Simulation summary

* (1 0 0)-oriented filled β-Mn-type Mo₃Ni₂N surface, no spin: r²SCAN surface energy 2.91 J/m²
* (1 0 1)-oriented Ca₂Pt₂Ga surface (C2/c): r²SCAN surface energy 0.99 J/m²